First-principles data

With r2SCAN, we obtain for tetragonal C3GePb4 (No. 121) a heat of formation of 1.18 eV per atom.

Calculations on cubic AlCaF6 (No. 225) (uniaxial strain ε = -0.75% along [111]) with PET-MAD-S 1.6 (machine-learned potential) yield a V/N of 16.5 Å³ per atom.

With HSE06, we obtain for triclinic Cd8S2SeTe5 (No. 1) a computed bandgap energy of 1.54 eV.

Calculations on tetragonal Al5Co2Ru3 (No. 123) with r2SCAN (remark: doubtful: the k-mesh, or the interpolation on it, may be too coarse) yield an electronic DOS in a window of about ±0.2 eV centered on the Fermi energy of 0.577 states/eV per atom.

Calculations on tetragonal In3Te2W (No. 139) with r2SCAN yield an electronic DOS in a window of about ±0.2 eV centered on the Fermi energy of 0.606 states/eV per atom.

With PET-MAD-S 1.6 (machine-learned potential), we obtain for rhombohedral AuCuSn (No. 166) a G_H of 18.16 GPa, a VRH Young's modulus of 51.13 GPa, a single-crystal elastic constant C11 of 132.6 GPa, a single-crystal elastic constant C12 of 76.85 GPa, a single-crystal elastic constant C13 of 69.80 GPa and a single-crystal elastic constant C33 of 130.7 GPa.

With r²SCAN+D4, we obtain for AgAsS (Pnma) (remark: doubtful: the gap is so narrow that the bands may be crossed or inverted) a computed bandgap energy of 0.11 eV.

Calculations on Ga5N4As (I-4m2) with PET-OMAD-S (machine-learned potential) (remark: without LO-TO splitting) yield a maximum zone-center phonon frequency (no LO-TO splitting) of 624 1/cm.